First-principles data

## amorphous Al2O3 with 7.2 F per nm², surface Al atom (bonded to F and 4 O, and to C of the adsorbate; 1.8 Å below the adsorbate-free surface's top heavy atom) beside intact adsorbed CO, coverage 0.90 per nm²
r²SCAN+rVV10 results
remark: one small patch, and a learned potential made the glass; the surface is metastable, as it has a lower form
bond length Al-F: 1.81 Å
shortest bond length Al-O: 1.83 Å
longest bond length Al-O: 1.99 Å
bond length Al-C (to the adsorbate): 2.22 Å